Calculated properties

Ti(N(CH3)2)3(NH2)Cp adsorbed on N/Ti-terminated TiN(100); rev-vdW-DF2 (remark: some starts fell apart, so it may be short-lived); nearest-neighbour N_ads–Ti_surf distance 2.14 Å; nearest-neighbour H_ads–Ti_surf distance 2.13 Å; longest titanium-nitrogen bond length in the adsorbate 2.37 Å; longest carbon-nitrogen bond length in the adsorbate 1.48 Å; longest titanium-carbon bond length in the adsorbate 2.45 Å; r_max(C–C), adsorbate-internal bonds 1.42 Å
OH-terminated amorphous SiO2 (4.1 OH nm⁻²), reaction O-H* + Ta(NtBu)(NMe2)3 → O-Ta(NHtBu)(NMe2)3* (Ta(NtBu)(NMe2)3 = (tert-butylimido)tris(dimethylamido)tantalum), 1.45 nm² periodic slab model; r2SCAN+rVV10 (remark: one patch of a glass that a learned potential made; the reference surface relaxed to a lower form; the slab has a lower form); length of the new H-N bond in the product 1.01 Å; length of the new Ta-O bond in the product 2.17 Å